monoclinic CsScS2 (C2/c) by r²SCAN+SOC → formation energy -1.89 eV/atom